Compound; System; Method; Remark; Result
interstitial H near the β-Ga2O3(010)/a-SiO2 interface; 3.4 Å from interface 1 in a-SiO2, bonded to 1 O for q = +1 and to 1 Si for q = -1; HSE06; "one site in one model; one charge is only metastable; its depth differs with its charge; this method missed its lab check"; "(+1/0) charge transition level above the VBM of β-Ga2O3 5.86 eV; transition level below conduction band of β-Ga2O3 (+1/0) -1.67 eV; defect level (+1/0) above E_V of a-SiO2 6.26 eV; trap depth below the conduction band of amorphous SiO2, +1/0 transition 1.22 eV; (+1/-1) charge transition level above the VBM of β-Ga2O3 4.26 eV; transition level below conduction band of β-Ga2O3 (+1/-1) -0.07 eV"
O vacancy defect near the interface of an amorphous Al2O3 film with a β-Ga2O3(-201) substrate; within non-crystalline Al2O3, 3.1 Å from interface no. 1; TASK; "one site in one model; one charge is only metastable; a lower structure may be missing; the same calculation in HSE06 missed its lab check"; (+2/+1) charge transition level above the VBM of β-Ga2O3 4.63 eV